Computed values

formula  symmetry  system  functional  remark  result
a-Ga-Zn-O (cation ratio Ga:Zn = 5:1)  -  O atom (bonded to 3 Ga; 3.64 Å from the defect) at interstitial H (charge -1; as H on metal; nearest metals Ga at 1.7 Å, Ga at 2.0 Å, Ga at 2.5 Å, Zn at 2.9 Å and Ga at 3.1 Å)  LAK on r2SCAN geometries  such values missed their lab check; a learned potential made the glass; usually not the lowest form at this charge  nuclear quadrupole coupling constant C_Q of ¹⁷O 4.22 MHz
methylated amorphous SiO2 with 2.8 Si-CH3/nm² and 1.4 OH/nm² (model of SiOCH)  -  reaction Ru(tmm)(CO)3 → Ru(tmm)(CO)2* + CO (Ru(tmm)(CO)3 = tricarbonyl(trimethylenemethane)ruthenium) at a full inhibitor layer of butanoic acid (bound by nPrCOOH + OH* → C4H7O2* + H2O; 0.7 per nm²), A = 1.45 nm², P = 10 Pa  transition-state theory on ωB97M-V//r2SCAN+rVV10  not checked against measurements; an unconfirmed saddle; one patch of a glass that a learned potential made; the slab may have a lower form; with estimated vibrations  Arrhenius activation energy for reaction from the adsorbed state (250 °C) 1.55 eV; log10 of the forward rate constant from the adsorbed state (s⁻¹) at 250 °C -1.9; base-10 logarithm of the reverse rate coefficient in s⁻¹ at 250 °C 8.1; log10 γ (γ = reaction probability per collision) at 250 °C -14.8
gas-phase reaction Sc(OMe)3 → ScH(OMe)2 + HCHO  -  -  CCSD(T)//PBE0-D3(BJ)  not checked against measurements; the saddle lies below the separated products  HTS − H_reactants at 298 K, single step 180.7 kJ mol⁻¹
amorphous HfO2 surface with an OH density of 6.7 nm⁻²  -  H2O adsorbed on a full inhibitor layer of butylamine (bound by BuNH2 + OH* → C4H10N* + H2O; 4.2 per nm²), in-plane cell area 1.19 nm²  transition-state theory on HSE06-D3(BJ)//r2SCAN+rVV10  r2SCAN+rVV10 missed its lab check on layers' densities and losses; one patch of a glass that a learned potential made  Arrhenius activation energy of molecular desorption at 250 °C 0.73 eV; 150 °C rate constant for desorption as the intact molecule, as log10(k/s⁻¹) 8.2; 250 °C rate constant for desorption as the intact molecule, as log10(k/s⁻¹) 9.9; 350 °C rate constant for desorption as the intact molecule, as log10(k/s⁻¹) 11.0; 450 °C rate constant for desorption as the intact molecule, as log10(k/s⁻¹) 11.8
surface reaction CH3Br* → CH3* + Br* on the Al-terminated γ-TiAl(110) surface  -  -  harmonic transition-state theory on optB88-vdW//rev-vdW-DF2  the same calculation in rev-vdW-DF2 missed its lab check on barriers  log10 of the rate constant of the forward reaction in s⁻¹ at 200 °C 6.0; log10 of the rate constant of the forward reaction in s⁻¹ at 300 °C 7.2; log10 of the rate constant of the forward reaction in s⁻¹ at 400 °C 8.0; lg(k_rev/s⁻¹) at 300 °C, site-normalised, unit coverages -4.6; log10 of the reaction probability per incident gas molecule at 300 °C -4.2
hydroxylated monoclinic ZrO2(-111), with 4.5 bridging OH per nm²  -  Cl atom (bonded to Zr of the surface; accepting an H bond from O; one of 2 alike) of reacted SiH2Cl2 (split into SiH2 (on O) and 2 × Cl (on Zr)), coverage 0.75 per nm²  r2SCAN on r2SCAN+rVV10 geometries  other products may be lower  ground-state QTAIM charge of Cl -0.71 e; Bader charge of Cl with the core hole (hole charge included) 0.03 e; ΔN_Bader of the adsorbate (core-hole state minus ground state, overestimates charge transfer) 0.23; range of initial-state Cl 2p3/2 core-level shifts among like atoms (max − min) 0.28 eV
TiSi2 (titanium disilicide)  No. 70  off-center substitutional Ar at the Ti site, axes labelled so that c > b > a  LAK + defect scattering theory  not checked against measurements; a host atom left its site as it relaxed  Tr(Δρ0)/(3c) (c → 0) 39.4 μΩ cm per at.%
Co_6 cluster on the clean GaN(10-10) surface  -  most favorable adsorption geometry found, cluster unreacted with the surface  rev-vdW-DF2  the same calculation in r2SCAN+rVV10 missed its lab check  cluster binding energy per atom vs. separated adatoms on the surface (positive = bound) 1.24 eV; adatom detachment energy (one atom, final state an isolated adatom) 1.44 eV; energy per metal atom referenced to the bulk phase of the metal 1.38 eV; average energy per atom needed to remove all atoms of the cluster from the surface to vacuum as free atoms 3.79 eV; fragmentation energy, N → 4 + 2 atoms, both fragments adsorbed 1.23 eV; fragmentation energy, N → 3 + 3 atoms, both fragments adsorbed 1.10 eV
self-trapped holes (a peroxide at charge +2) in amorphous In-Zn oxide (In:Zn = 1:3)  -  mean over sites at the top of the valence band  DD-PBE0  a learned potential made the glass; not checked against measurements, and a related check on crystals missed  (2+/0) CTL below the CBM 1.59 eV; (2+/0) CTL above the VBM 1.18 eV
one Cu adatom on Cl/Si(100)-(2×1) with Cl–Si–Si–Cl dimers  -  -  rev-vdW-DF2  the same calculation in r2SCAN+rVV10 missed its lab check on barriers; the adatom is metastable, as it's lower once it enters or rearranges the surface  minimum activation energy for surface diffusion by hopping 0.184 eV
2H-aluminum nitride  -  antisite nitrogen on the aluminum sublattice (NAl), total magnetic moment 1 μB for q = -1 and 2 μB for q = -2  HISS  one vibration describes it poorly; from an extrapolated curve; such values missed their lab check  Huang–Rhys factor in charge state -2, starting from the geometry of charge state -1 130
amorphous SiBCN with 8% H (modelled as Si28B24N54C8H10)  -  one N2 molecule  transition-state theory on r2SCAN on r2SCAN+rVV10 geometries  not checked against measurements; the glass is a bond-switching model; for the intact gas, which may also react with the glass; uncertain by an order of magnitude or more; a real film may be far more permeable; in some cells what the saddle joins is unconfirmed, or the top is approximate, as no saddle converged, or counted from a lower form of the glass  5-cell median of log₁₀ permeability at 25 °C in the dilute limit, with permeability in mol·m/(m²·s·Pa) -42.9; 5-cell median of log₁₀ permeability at 200 °C in the dilute limit, with permeability in mol·m/(m²·s·Pa) -32.7; 5-cell median of log₁₀ permeability at 400 °C in the dilute limit, with permeability in mol·m/(m²·s·Pa) -27.5